Calculated properties

| formula | symmetry | method | result |
|---|---|---|---|
| TlSrTiBr6 | Cc | r2SCAN+U+rVV10 | electron mass within layers 12 m_e; electron density of states mass 7.3 m_e; effective density of conduction states at 300 K 4.9e+20 per cm³; distance to the next conduction band of its spin 0.00 eV; distance to the conduction bottom of the other spin 0.66 eV; hole mass 10 m_e |
| PuSeBr | Pmmn | r2SCAN+rVV10 | electron mass within layers 4.6 m_e; electron density of states mass 11 m_e; effective density of conduction states at 300 K 8.8e+20 per cm³; distance to the next conduction band of its spin 0.00 eV; hole mass 28 m_e; hole mass within layers 19 m_e |
| Ag2AmBr8 | C2/m | r2SCAN+rVV10 | electron mass within layers 9.8 m_e; electron density of states mass 7.2 m_e; effective density of conduction states at 300 K 4.9e+20 per cm³; distance to the next conduction band of its spin 0.09 eV; hole mass 2.0 m_e; hole mass within layers 1.4 m_e |
| Br2 Cu1 S6 | P-1, no. 2 | r2SCAN+rVV10 | electron mass within layers 12 m_e; electron density of states mass 9.9 m_e; effective density of conduction states at 300 K 7.8e+20 per cm³; distance to the next conduction band of its spin 1.50 eV; hole mass 3.6 m_e; hole mass within layers 2.9 m_e |
| CrOCl | Pmmn | r2SCAN+U+rVV10 | electron mass within layers 1.4 m_e; electron density of states mass 2.2 m_e; effective density of conduction states at 300 K 8.2e+19 per cm³; distance to the next conduction band of its spin 0.16 eV; distance to the conduction bottom of the other spin 0.96 eV; hole mass 1.2 m_e |
| Br2 F1 Tm1 | Immm, no. 71 | r2SCAN+rVV10 | electron mass within layers 0.58 m_e; electron density of states mass 0.95 m_e; effective density of conduction states at 300 K 2.3e+19 per cm³; distance to the next conduction band 1.89 eV; hole mass 2.0 m_e; hole mass within layers 1.6 m_e |
| Al1 Br6 Ir1 | C2, no. 5 | r2SCAN+rVV10 | electron mass within layers 3.0 m_e; electron density of states mass 5.9 m_e; effective density of conduction states at 300 K 3.6e+20 per cm³; distance to the next conduction band 0.09 eV; hole mass 2.3 m_e; hole mass within layers 2.5 m_e |
| N1 S1 Sn1 | P21/c, no. 14 | r2SCAN+rVV10 | electron mass within layers 0.20 m_e; electron density of states mass 1.2 m_e; effective density of conduction states at 300 K 3.1e+19 per cm³; distance to the next conduction band 0.33 eV; hole mass 0.28 m_e; hole mass within layers 0.19 m_e |
| Ag1 Bi2 Cl8 | P-1, no. 2 | r2SCAN+rVV10 | electron mass within layers 18 m_e; electron density of states mass 11 m_e; effective density of conduction states at 300 K 9.1e+20 per cm³; distance to the next conduction band of its spin 2.53 eV; hole mass 12 m_e; hole mass within layers 22 m_e |
| Br6 In1 Sb1 | C2, no. 5 | r2SCAN+rVV10 | electron mass within layers 1.1 m_e; electron density of states mass 1.9 m_e; effective density of conduction states at 300 K 6.6e+19 per cm³; distance to the next conduction band 0.65 eV; hole mass 1.9 m_e; hole mass within layers 2.1 m_e |
| Ni2 P2 S3 Se3 | P1, no. 1 | r2SCAN+rVV10 | electron mass within layers 2.4 m_e; electron density of states mass 3.6 m_e; effective density of conduction states at 300 K 1.7e+20 per cm³; distance to the next conduction band of its spin 0.01 eV; hole mass 2.8 m_e; hole mass within layers 3.2 m_e |
| C5H9CdClN2S3 | P-1 | r2SCAN+rVV10 | electron mass within layers 3.5 m_e; electron density of states mass 5.3 m_e; effective density of conduction states at 300 K 3e+20 per cm³; distance to the next conduction band 0.26 eV; hole mass 6.5 m_e; hole mass within layers 6.0 m_e |
| botallackite (Cu2(OH)3Cl) | - | r2SCAN+rVV10 | electron mass within layers 3.3 m_e; electron density of states mass 9.0 m_e; effective density of conduction states at 300 K 6.7e+20 per cm³; distance to the next conduction band of its spin 0.00 eV; hole mass 3.9 m_e; hole mass within layers 2.8 m_e |
| Br1 Cr1 F6 | P21, no. 4 | r2SCAN+rVV10 | electron mass within layers 12 m_e; electron density of states mass 15 m_e; effective density of conduction states at 300 K 1.4e+21 per cm³; distance to the next conduction band of its spin 0.03 eV; hole mass 18 m_e; hole mass within layers 12 m_e |
| Se4 Te1 | Cc, no. 9 | r2SCAN+rVV10 | electron mass within layers 1.2 m_e; electron density of states mass 3.1 m_e; effective density of conduction states at 300 K 1.4e+20 per cm³; distance to the next conduction band 0.21 eV; hole mass 0.88 m_e; hole mass within layers 0.60 m_e |
| PdPuI6 | C2/m | r2SCAN+rVV10 | electron mass within layers 3.2 m_e; electron density of states mass 6.5 m_e; effective density of conduction states at 300 K 4.1e+20 per cm³; distance to the next conduction band of its spin 0.14 eV; hole mass 1.6 m_e; hole mass within layers 1.1 m_e |
| SI2O6 | C2/c | r2SCAN+rVV10 | electron mass within layers 0.57 m_e; electron density of states mass 1.4 m_e; effective density of conduction states at 300 K 4.2e+19 per cm³; distance to the next conduction band 0.00 eV; hole mass 1.6 m_e; hole mass within layers 1.7 m_e |
| C20H18CdN2O10 | P-1 | r2SCAN+rVV10 | electron mass within layers 7.1 m_e; electron density of states mass 4.9 m_e; effective density of conduction states at 300 K 2.7e+20 per cm³; distance to the next conduction band 0.29 eV; hole mass 4.4 m_e; hole mass within layers 3.0 m_e |
| C9H6EuN3O7 | P-1, no. 2 | r2SCAN+rVV10 | electron mass within layers 9.5 m_e; electron density of states mass 8.7 m_e; effective density of conduction states at 300 K 6.5e+20 per cm³; distance to the next conduction band of its spin 0.01 eV; distance to the conduction bottom of the other spin 2.18 eV; hole mass 9.9 m_e |
| Ir1 Te4 W1 | Cm, no. 8 | r2SCAN+rVV10 | electron mass within layers 0.91 m_e; electron density of states mass 4.2 m_e; effective density of conduction states at 300 K 2.2e+20 per cm³; distance to the next conduction band of its spin 0.08 eV; hole mass 0.80 m_e; hole mass within layers 1.1 m_e |
| PoSeS | P21/m | r2SCAN+rVV10 | electron mass within layers 0.12 m_e; electron density of states mass 0.17 m_e; effective density of conduction states at 300 K 1.8e+18 per cm³; distance to the next conduction band 0.97 eV; hole mass 0.63 m_e; hole mass within layers 0.65 m_e |
| LuSAt | Pmmn | r2SCAN+rVV10 | electron mass within layers 0.74 m_e; electron density of states mass 2.1 m_e; effective density of conduction states at 300 K 7.4e+19 per cm³; distance to the next conduction band 0.17 eV; hole mass 0.44 m_e; hole mass within layers 0.34 m_e |
| C12H8Ag3N3O7 | P-1 | r2SCAN+rVV10 | electron mass within layers 4.3 m_e; electron density of states mass 3.9 m_e; effective density of conduction states at 300 K 1.9e+20 per cm³; distance to the next conduction band 0.14 eV; hole mass 13 m_e; hole mass within layers 14 m_e |
| Bi3 In1 Se6 | P21/m, no. 11 | r2SCAN+rVV10 | electron mass within layers 0.28 m_e; electron density of states mass 0.34 m_e; effective density of conduction states at 300 K 4.9e+18 per cm³; distance to the next conduction band 0.29 eV; hole mass 0.90 m_e; hole mass within layers 0.96 m_e |